DFT results

## MgSc2Zn (space group Fm-3m)
HSE results
bulk modulus B0: 63 GPa

## GaB3P4 (space group Cm)
GGA-PBEsol results
bulk modulus B0: 137 GPa

## NiCo2Ga3 (space group P4/mmm)
r²SCAN results
bulk modulus B0: 192 GPa

## tetragonal Au2 Hf1 Zr1 (space group P4mm, #99)
GGA-PBEsol results
bulk modulus B0: 151 GPa

## tetragonal Ga1 Hf1 Nb1 Ti1 (space group P4mm, #99)
MACE-MPA-0 (machine-learned potential) results
bulk modulus B0: 128 GPa

## MgCu2GeTe2Se2 (space group Fmm2)
PET-OMAD-S (machine-learned potential) results
bulk modulus B0: 54 GPa

## trigonal Al9 Cu1 Ru2 (space group P-3m1, #164)
PET-OMat-S (machine-learned potential) results
bulk modulus B0: 125 GPa

## Ge3C (space group C2/m)
DFT-LDA results
bulk modulus B0: 110 GPa

## cubic Ba2 O6 Pd1 Ti1 (space group Fm-3m, #225)
PET-OMat-S+D3(BJ) (machine-learned potential) results
bulk modulus B0: 149 GPa

## monoclinic Ag2 Mn1 S3 Se1 Si1 (space group Cm, #8)
MACE-MPA-0 (machine-learned potential) results
bulk modulus B0: 53 GPa

## tetragonal Mo2 Re1 W1 (space group P4/mmm, #123)
PET-OMAD-S (machine-learned potential) results
bulk modulus B0: 295 GPa

## orthorhombic Ge6 Nb1 Ta2 (space group C222, #21)
SevenNet-l3i5 (machine-learned potential) results
bulk modulus B0: 144 GPa

## orthorhombic Cd2 Mg2 S3 Se1 (space group Amm2, #38)
GGA-PBEsol results
bulk modulus B0: 56 GPa

## trigonal Hf1 N3 Ru1 Zr1 (space group P3m1, #156)
PET-OMat-S (machine-learned potential) results
bulk modulus B0: 255 GPa

## hcp Ru (space group P63/mmc)
GGA-PBEsol results
bulk modulus B0: 351 GPa
lab value: bulk modulus = 320.8 GPa (298 K, isothermal)

## YBO2S (space group Cmc21)
GGA-PBEsol results
bulk modulus B0: 66 GPa

## orthorhombic Ca1 O4 Sn1 Sr1 (space group Pmc21, #26)
GGA-PBEsol results
bulk modulus B0: 119 GPa

## tetragonal Ba2 Hf1 S4 (space group I4/mmm, #139)
GGA-PBEsol results
bulk modulus B0: 64 GPa

## cubic Fe1 Lu1 O6 Sr2 (space group Fm-3m, #225)
GGA-PBEsol results
remark: not the ground state
bulk modulus B0: 159 GPa

## VWS2Te2 (space group P3m1)
rVV10 results
bulk modulus B0: 46 GPa

## trigonal Al1 B2 P2 Sb1 (space group P3m1, #156)
BEEF-vdW results
bulk modulus B0: 100 GPa

## rhombohedral Cs1 F6 P1 Rb2 (space group R3, #146)
CAM-B3LYP results
bulk modulus B0: 11 GPa

## tetragonal Ag2 Ba1 Ga1 Ge1 (space group I4mm, #107)
GGA-PBEsol results
bulk modulus B0: 65 GPa

## rhombohedral Ga3 In2 P3 Sb2 (space group R3m, #160)
MACE-MPA-0 (machine-learned potential) results
bulk modulus B0: 54 GPa